Computed values

compound & space group & case & functional & remark & result \\
\hline
amorphous InGaZnO4 of low density (5.24 g/cm³) & - & O atom (bonded to 1 In, 1 Ga and 1 Zn; 3.59 Å from the defect) at interstitial H (charge -1; as a hydroxyl; nearest metals Ga at 2.5 Å, In at 2.6 Å, Zn at 2.8 Å, In at 3.0 Å and In at 3.1 Å) & HSE06 on r2SCAN geometries & such values missed their lab check; a learned potential made the glass; metals trap two of the electrons, and in HSE06 such forms are almost never as stable as charge +1 & quadrupole coupling C_Q of ¹⁷O 5.31 MHz \\
Cu2O(100) with 5.6 bridging OH per nm² (a model of copper's native oxide) & - & reaction Mo(C6H6)2 → C12H11Mo* + H* (by C-H scission), 1.43 nm² cell & r2SCAN+rVV10 & - & Bader charge of the reacting Cu atom at the transition state 0.46 e; Bader charge of the reacting O atom at the transition state -1.20 e; Bader charge of the reacting C atom at the transition state -0.43 e; Bader charge of the reacting H atom at the transition state 0.45 e \\
Ru(0001) surface with a 1/4 ML p(2×2) oxygen adlayer in hcp hollow sites & - & Ti atom (in C6H18N3Ti; bonded to 3 N, and to 2 O of the surface) of the adsorbed product of the step Ti(NMe2)4 → Ti(NMe2)3* + NMe2*, at a coverage of 0.99/nm² & r2SCAN on r2SCAN+rVV10 geometries & the product may have lower forms & Bader charge of Ti (ground state) 2.06 e; Bader charge of Ti (with the core hole, counting its charge) 1.73 e; adsorbate's gain of Bader electrons with the core hole (which overstates the charge transfer) 1.05 \\
hydroxylated monoclinic HfO2(-111), with 2.3 terminal OH and 2.3 bridging OH per nm² & - & etch step *Hf + *OH + HCl(g) → *Hf-Cl + H2O(g) (HCl turning OH into H2O), 1.31 nm² cell & HSE06-D3(BJ)//r2SCAN+rVV10 & not checked against measurements; other bonds change too & reaction energy (from the separated reactants to the separated products) 1.52 eV; reaction energy (from the separated reactants to the adsorbed products, before desorption) -1.43 eV \\
clean tungsten (110) surface & - & HfCl4 adsorbed on a full inhibitor layer of ethanethiol (bound by EtSH → C2H5S* + ½ H2; 6.1 per nm²), less one molecule per cell,, 1.48 nm² periodic slab model & rev-vdW-DF2//r2SCAN+rVV10 & not checked against measurements; it binds more strongly between the inhibitors & molecular adsorption energy (negative if bound) -0.34 eV \\
diamond cubic silicon & Fd$\bar{3}$m & substitutional titanium, total magnetic moment 0 μB for q = 0 and 1 μB for q = -1 & HISS & such barriers missed their lab check, and real ones can be far lower & Marcus capture barrier (electron capture at charge 0) 1.02 eV \\
Mn–Rh pair (neutral atoms, isolated) & - & lowest unrestricted SCF solution located & scalar-relativistic r2SCAN & - & expectation value of S² (2 Å apart) 6.60 \\
O vacancy near the interface of HfO$_{2}$/SiO$_{2}$ on the Si(001) substrate & - & 0.3 Å into the Si from interface 1, the upper (001) face of Si against SiO2, total charge 0, reaction: Si-Si + HF → Si-F + H-Si & DFT (r2SCAN) & one path at one site in one model; only H's modes are counted; not checked against measurements & zero-point correction to the forward barrier (with hydrogen) -0.152 eV; zero-point correction to the forward barrier (with deuterium) -0.107 eV; zero-point correction to the reverse barrier (with hydrogen) -0.071 eV; zero-point correction to the reverse barrier (with deuterium) -0.050 eV; zero-point correction to the reaction energy (with hydrogen) -0.081 eV; zero-point correction to the reaction energy (with deuterium) -0.057 eV \\
amorphous In-Ga-Zn-O (In:Ga:Zn = 3:1:1) & - & O atom (of a hydroxyl; neighbours In at 2.14 Å (which has 4 O), In at 2.25 Å (6 O), In at 2.40 Å (6 O); H at 0.990 Å; 0.99 Å from the defect) at interstitial H (charge +1; as a hydroxyl; nearest metals In at 2.6 Å, In at 2.7 Å, In at 2.8 Å, Ga at 2.8 Å and In at 3.0 Å) & DFT (r2SCAN) & not checked against measurements; a learned potential made the glass; without the cell's charged background, about 0.2 eV higher per unit of positive charge; with the core hole its sign may differ & initial-state O 1s binding-energy shift (relative to its element's mean in the defect-free film) 1.12 eV; initial-state O 1s binding-energy shift (relative to the same atom without the defect) 1.56 eV \\
product complex of the gas-phase ligand exchange Cu(acac)2 + Zn(C2H5)2 → Cu(C2H5)(acac) + Zn(C2H5)(acac) & - & doublet; acac: acetylacetonate & PW6B95-D3(BJ)//ωB97X-D3(BJ) & not checked against measurements & enthalpy at 298 K relative to the separated reactants -60.4 kJ/mol \\
tetragonal hafnium silicate (HfSiO$_{4}$) & I4$_{1}$/amd & oxygen-site vacancy adjacent to the hydrogen interstitial, charge +1, Cs symmetry, atom: the defect's H, with 1 Si and 1 Hf as neighbours & DFT (r2SCAN) & the H fills the vacancy & on-site force constant (stiffest axis, with all other atoms held) 15.1 eV/Å²; on-site force constant (middle axis, with all other atoms held) 3.43 eV/Å²; on-site force constant (softest axis, with all other atoms held) 2.10 eV/Å²; harmonic zero-point energy with H less that with D 67 meV \\
the reaction Mo((CH3)3CN)2Cl2(g) + 3/5 N2O(g) → Mo(s) + 8/5 CH3C(CH3)NH(g) + 8/5 CH3CN(g) + 3/10 O2(g) + 2 HCl(g) & - & - & ωB97M(2) with measured sublimation enthalpies & the same calculation in ωB97M-V missed its lab check & reaction enthalpy at 298 K 2.78 eV \\
hydroxylated α-Al$_{2}$O$_{3}$(0001) termination with 15.3 μ-OH/nm² & - & C atom (in C6H15O3Si; bonded to 3 H and C; one of 3 alike) of the adsorbed product of the step O-H* + Si(OEt)4 → O-Si(OEt)3* + EtOH, at a coverage of 0.73/nm² & r2SCAN+rVV10 & the product may have lower forms & bond length C-H 1.09 Å; bond length C-C 1.51 Å; height above the adsorbate-free surface's top heavy atom 3.3 Å \\
amorphous In-Ga-Zn-O (In:Ga:Zn = 1:2:1) & - & In atom (bonded to 5 O; 3.96 Å from the defect) at an O vacancy (charge 0; the missing O was bonded to 1 In, 2 Ga and 1 Zn; nearest metals Ga at 1.6 Å, In at 1.7 Å, Ga at 2.5 Å, Zn at 2.6 Å and In at 3.8 Å) & LAK on r2SCAN geometries & such values missed their lab check, which had only other elements; a learned potential made the glass & quadrupole coupling C_Q of ¹¹⁵In -296 MHz \\
a-SiCN:H (39 at.% H, Si$_{36}$N$_{22}$C$_{28}$H$_{54}$) & - & reaction Si-N + H2S → Si-SH + H-N of one molecule with one Si-N bond, at one 1.73 Å bond picked as typical, with the attacked Si bonded to 2 N and 2 C, and the leaving N to 1 H and 2 Si at angles of 121° and 123° to the bond, in the product & r2SCAN+rVV10 & the glass is a bond-switching model; the attacked bond doesn't fully break & distance from the attacked Si to the leaving N 2.09 Å; distance from the attacked Si to the molecule's S 2.22 Å; distance from the molecule's S to the transferred H 2.76 Å; distance from the leaving N to the transferred H 1.03 Å \\
hexagonal intermetallic Ba$_{5}$Al$_{5}$Sn & P$\bar{6}$m2 & r2SCAN-optimized geometry & LAK & - & ballistic conductance per area (across the (0001) plane) 0.113 ×10¹⁵ S/m²; ballistic conductance per area (across the (10-10) plane) 0.144 ×10¹⁵ S/m²; ballistic conductance per area (across the (11-20) plane) 0.152 ×10¹⁵ S/m²; ballistic conductance per area (across the (10-11) plane) 0.153 ×10¹⁵ S/m² \\
hexagonal gallium nitride & - & arsenic incorporated on the nitrogen sublattice, charge 0, atom: Ga with 3 N at 1.94 Å and 1 As at 2.25 Å, 2.3 Å from the defect & PBEsol ΔSCF on r2SCAN geometries & such values missed their lab check, which had only other elements & core-level Ga 2p binding-energy shift (relative to the perfect crystal) -0.12 eV \\
gaseous CF3CN & - & name: trifluoroacetonitrile & r2SCAN-D4//ωB97X-D3(BJ) & - & adiabatic ionization energy 13.38 eV \\
α-cristobalite SiO$_{2}$(101) with 4.9 Q³ silanols/nm² & - & O atom (in Cl3H3HfO4Ta; bonded to Ta and Hf; accepting an H bond from O) of the adsorbed product of the step Ta-O-H* + HfCl4 → Ta-O-HfCl3* + HCl (earlier: TaCl5 binds at O-H and loses Cl as HCl, then H2O replaces the grafted group's Cl with OH, releasing HCl (four times)), at a coverage of 0.61/nm² & HSE06 ΔSCF on r2SCAN+rVV10 geometries & its lab check passed, but had no case like this; the product may have lower forms & core-level O 1s binding energy (from the vacuum level of the adsorbate-free surface, calibrated to one measured line) 536.45 eV; core-level O 1s binding-energy shift (relative to the substrate's own line) -1.50 eV \\
adsorbate-free Co(0001) & - & C atom (bonded to N and 2 C) of intact adsorbed aniline, at a coverage of 1.19/nm² & r2SCAN ΔSCF on r2SCAN+rVV10 geometries & its lab check passed, but had no case like this & core-level C 1s binding energy (from the Fermi level, calibrated to one measured line) 285.90 eV \\
amorphous In-Ga-Zn-O (In:Ga:Zn = 2:1:1) & - & O atom (bonded to 1 In, 1 Ga and 2 Zn; 2.62 Å from the defect) at an O vacancy (charge +2; the missing O was bonded to 2 In and 2 Ga; nearest metals In at 2.2 Å, In at 2.5 Å, Ga at 2.5 Å, Ga at 2.6 Å and In at 3.0 Å) & DFT (r2SCAN) & such values missed their lab check; a learned potential made the glass; includes a lasting rearrangement of the glass & quadrupole coupling C_Q of ¹⁷O -3.13 MHz; field-gradient asymmetry η 0.38 \\
Rh dissolved interstitially in amorphous silicon nitride SiN:H with 20% H & - & average of the lowest-energy sites of the cells & r2SCAN+rVV10 on r2SCAN geometries & not checked against measurements; the glass is a bond-switching model & transition level above valence band (+1/-1) 1.82 eV \\
clean NiAl(110) & - & surface Ni atom (bonded to H, 6 Al and 3 Ni, and to Se of the adsorbate; 0.1 Å below the adsorbate-free surface's top heavy atom; one of 2 alike) beside reacted H2Se (split into Se (on Al and Ni) and 2 × H (on Ni)), at a coverage of 1.08/nm² & r2SCAN on r2SCAN+rVV10 geometries & other products may be lower & Bader charge of Ni (ground state) -1.15 e; Bader charge of Ni (with the core hole, counting its charge) -0.48 e \\
S substituting for Al at the coincidence interface of Al3Sc(111) with Ti(0001) & - & one solute atom per 0.87 nm², matched at 1:4 surface cells, rotated by 0°, Ti strained by -1.6% and -1.6% & DFT (r2SCAN) & not checked against measurements; an idealized interface, with no sites tried inside the Ti; the conductor would break within itself first & free-surface segregation energy from a substitutional site in bulk Al3Sc (negative if bound) (solute on the Al3Sc fracture surface) -1.89 eV \\
gaseous CoH(CO)3 & - & name: tricarbonylhydridocobalt & CCSD(T)//ωB97X-D3(BJ) & not checked against measurements; spin-contaminated & adiabatic electron affinity 1.66 eV; anion vertical detachment energy 2.16 eV \\
AlN(10$\bar{1}$0) with NH$_{2}$ and H coadsorbed one per site on all first-layer Al and N atoms respectively & - & band of the rock of CH3 bonded to Si (mixed with the antisymmetric Si-C stretch of CH3 bonded to Si; the 3rd highest in wavenumber of 3 such; 2 modes per cell) at the reacting site after the step N-H* + SiMe3(NMe2) → N-SiMe3* + HNMe2, slab model with a cell area of 0.9 nm² & rev-vdW-DF2 & not checked against measurements; the product may have lower forms & infrared intensity (per cell, field normal to the surface) 0.7 km/mol \\
polar orthorhombic (Pca21) Hf$_{0.5}$Zr$_{0.5}$O$_{2}$ with Mn on 3.12% of the cation sites and compensating vacancies on 1.56% of the O sites & - & σ = 0, Zr$_{16}$Hf$_{15}$MnO$_{63}$ SQS (one configuration), monodomain, direction 1 = longest axis, direction 3 = +P defined from the fluorite structure & DFT-PBEsol & not checked against measurements & piezoelectric constant d33 -1.9 pm/V; piezoelectric constant d31 -2.3 pm/V; piezoelectric constant d32 -2.7 pm/V; piezoelectric constant d15 -2.7 pm/V; piezoelectric constant d24 8.9 pm/V; piezoelectric constant d33,f of a clamped film (along c) -3.52 pm/V \\
Mn–Mn pair (neutral atoms, isolated) & - & lowest state found, referenced to the free atoms & scalar-relativistic CCSD(T) & not checked against measurements & interaction energy (0.25 Å apart) 6958.0 eV; interaction energy (0.3 Å apart) 4452.0 eV; interaction energy (0.35 Å apart) 3005.1 eV; interaction energy (0.4 Å apart) 2125.7 eV; interaction energy (0.45 Å apart) 1540.6 eV; interaction energy (0.5 Å apart) 1076.6 eV \\
reaction InBr$_{2}$(g) + e⁻ → InBr⁺(g) + Br⁻(g) + e⁻ & - & - & B2GP-PLYP-D3(BJ)//ωB97X-D3(BJ) & not checked against measurements & thermochemical threshold energy at 0 K 7.38 eV \\
amorphous indium-zinc oxide (1:5 In:Zn) & - & O atom (bonded to 1 In and 3 Zn; 3.64 Å from the defect) at an O vacancy (charge +2; the missing O was bonded to 4 Zn; nearest metals Zn at 2.0 Å, Zn at 2.4 Å, Zn at 2.4 Å, Zn at 2.5 Å and Zn at 3.2 Å) & DFT (r2SCAN) & such values missed their lab check; a learned potential made the glass; includes a lasting rearrangement of the glass & quadrupole coupling C_Q of ¹⁷O -1.66 MHz; field-gradient asymmetry η 0.81 \\
aqueous [Fe(C2H4NO2)(H2O)4]²⁺ & - & octahedral, sextet, ligand bound by 1 O on N and 1 carbonyl O, protonated at amide N; ligand, in any protonation state: acetohydroxamate & ωB97M-V/SMD//B3LYP-D4 with no outer waters & - & intrinsic atomic orbital charge on Fe 1.81 e; intrinsic atomic orbital charge on the acetohydroxamate ligand -0.30 e; mean intrinsic atomic orbital charge per water ligand 0.12 e; intrinsic atomic orbital charge on the most positive H 0.449 e; spin population on Fe 4.20 \\
bare Cu(111) vs. a-Ta$_{2}$O$_{5}$ (4.7 OH/nm²) & - & initial uptake of tetrakis(tert-butoxo)hafnium with no inhibitor, precursor partial pressure 10 Pa & transition-state theory on rev-vdW-DF2//r2SCAN+rVV10 (no better than guessing on published processes) & this method missed its lab check on sticking probabilities; first steps on ideal surfaces, not a film's selectivity; one patch of a glass that a learned potential made; the limits are for a further step that takes 1 s or no time; the slab has a lower form; this approach missed its lab check on selectivity; uptake on Ta2O5 may be too high & lower limit of log10 of the uptake rate on Cu(111) over that on Ta2O5 (250 °C) -7.8; lower limit of log10 of the uptake rate on Cu(111) over that on Ta2O5 (350 °C) -9.7; upper limit of log10 of the uptake rate on Cu(111) over that on Ta2O5 (250 °C) -4.9; upper limit of log10 of the uptake rate on Cu(111) over that on Ta2O5 (350 °C) -5.4 \\